We ran HSE06 on SrLaAgSe₃ in C2/m, monoclinic ((010) plane strained biaxially by +1.5%) and found that its lattice constant a is 19.10 Å, its lattice constant b is 4.209 Å, its lattice constant c is 8.850 Å, its density is 5.498 g/cm³, its mean distance to the nearest neighbour is 2.899 Å and its shortest distance from Ag to its first shell of neighbours is 2.712 Å.
When Ca₂LuPt₇P₃ in I4̄m2, tetragonal is calculated with PBEsol, the lattice constant a is 4.040 Å, the lattice constant c is 27.11 Å, the density is 12.86 g/cm³ and the mean distance to the nearest neighbour is 2.522 Å.